DFT results

tetragonal Ag2CaSe4 (I41/a, tetragonal); DFT-LDA; ΔEf: -0.50 eV per atom
tetragonal Ba2CaLaSb2 (P-4m2, tetragonal); r2SCAN meta-GGA; ΔEf: -0.99 eV per atom
rhombohedral Al3AsIn2P4 (R3m, rhombohedral); r2SCAN+rVV10; ΔEf: -0.52 eV per atom
orthorhombic CoNiSi2 (Pmn21, orthorhombic); optB86b-vdW (remark: doubtful: it includes the strain energy of another functional's geometry); ΔEf: -0.53 eV per atom
TiV2C2 (R-3m); RPA@r2SCAN; ΔEf: -0.66 eV per atom
rhombohedral Cd4MgSe5 (R3m, rhombohedral); r2SCAN+D3(BJ)-ATM; ΔEf: -0.88 eV per atom
triclinic IrNiTa10 (P-1, triclinic); N12; ΔEf: -0.14 eV per atom
Mg2HgZnSe4 (R3m); r2SCAN+D3(BJ); ΔEf: -0.97 eV per atom
trigonal Cd5MgS4Te2 (P3m1, trigonal); r2SCAN meta-GGA; ΔEf: -0.83 eV per atom
monoclinic Cd2Li2Na2SSe3 (C2, monoclinic); DFT-LDA (remark: doubtful: it includes the strain energy of another functional's geometry); ΔEf: -0.94 eV per atom
rhombohedral AsAuBa2 (R-3m, rhombohedral); HSE06 hybrid DFT (remark: doubtful: it includes the strain energy of another functional's geometry); ΔEf: -1.02 eV per atom
cubic CoFeInV (F-43m, cubic); DFT (PBEsol) (remark: not the ground state); ΔEf: 0.03 eV per atom
RhAl3S6 (R-3); r2SCAN meta-GGA; ΔEf: -1.03 eV per atom
monoclinic AgAuNi8 (P2/m, monoclinic); r2SCAN+rVV10; ΔEf: 0.18 eV per atom
RuSn4P4 (P1); DFT (PBEsol); ΔEf: -0.18 eV per atom
orthorhombic CdPb3Sn2Te6 (Amm2, orthorhombic); WC; ΔEf: -0.33 eV per atom
cubic Li3Zn (Fm-3m, cubic); rMS-RPBEl; ΔEf: -0.07 eV per atom
trigonal C3HfNbV (P-3m1, trigonal); PET-OMAD-S (machine-learned potential); ΔEf: -0.70 eV per atom
monoclinic P3STe2Y6 (C2/m, monoclinic); DFT-LDA (remark: doubtful: it includes the strain energy of another functional's geometry); ΔEf: -1.74 eV per atom
Ta4C2Se2TeS (Cm); HSE06+D3(BJ); ΔEf: -0.92 eV per atom
monoclinic Cu2HgSSe2SiTe (Cm, monoclinic); PET-OMat-S (machine-learned potential); ΔEf: -0.26 eV per atom
tetragonal Ga4Pd3Y (P4/mmm, tetragonal); HSE06 hybrid DFT; ΔEf: -0.74 eV per atom
cubic Ni4O8SiSn (F-43m, cubic); HSE06 hybrid DFT; ΔEf: -1.79 eV per atom
tetragonal CsNaP2Zn2 (P4mm, tetragonal); r2SCAN+D3(BJ); ΔEf: -0.50 eV per atom
orthorhombic AgCl4H2Rb (I222, orthorhombic); PBEsol+D3; ΔEf: -0.98 eV per atom
tetragonal In2OSc4 (I4/mmm, tetragonal); DFT (PBEsol); ΔEf: -1.18 eV per atom
rhombohedral CHf2Mg (R3m, rhombohedral); vdW-DF2 (remark: doubtful: it includes the strain energy of another functional's geometry); ΔEf: -0.46 eV per atom
tetragonal Br5Cs2ITh (I4mm, tetragonal); optB88-vdW (remark: doubtful: it includes the strain energy of another functional's geometry); ΔEf: -2.13 eV per atom
SrCaB4C4 (I422); r2SCAN meta-GGA; ΔEf: -0.44 eV per atom
orthorhombic InO4Ta (Cmmm, orthorhombic); RPA@r2SCAN; ΔEf: -2.53 eV per atom
SO2 (Aea2); SCAN (remark: doubtful: it includes the strain energy of another functional's geometry); ΔEf: -1.15 eV per atom
monoclinic C2Nb2TaV (Cm, monoclinic); DFT (PBEsol); ΔEf: -0.54 eV per atom